DFT results

Q: What does r²SCAN+D3(BJ)-ATM give for a (010)-oriented monoclinic CaP4 surface (space group P21/c, monoclinic) (t_film = 7.7 Å)?
A: The IP is 4.51 eV.

Q: What does LDA give for a (010)-oriented monoclinic As3Ga2In3P2 surface (space group Cm, monoclinic) (t_film = 4.1 Å)?
A: The IP is 5.40 eV.

Task: estimate the HSE06 result for a (11-20)-oriented rhombohedral Ga2In3P2Sb3 surface (space group R3m, rhombohedral) (t_film = 8.6 Å).
Answer: IP 5.12 eV

Q: What does HSE06 give for the (001) surface of In2Se (space group C2/m) (12.2 Å film)?
A: The IP is 4.29 eV.

Task: estimate the HSE06 result for a (010)-oriented monoclinic Br5Cs2Li3 surface (space group C2/m, monoclinic) (t_film = 4.3 Å).
Answer: IP 7.29 eV

Q: What does r²SCAN+rVV10 give for a (001)-oriented tetragonal CsI2Li surface (space group P4/nmm, tetragonal) (t_film = 10.5 Å)?
A: The IP is 5.54 eV.

Q: What does PBEsol give for a (010)-oriented monoclinic Cd4HgS4Se surface (space group Cm, monoclinic) (t_film = 4.2 Å)?
A: The IP is 5.80 eV.

Task: estimate the TASK result for a (100)-oriented tetragonal Al4GaN5 surface (space group I-4, tetragonal) (t_film = 13.9 Å).
Answer: IP 5.70 eV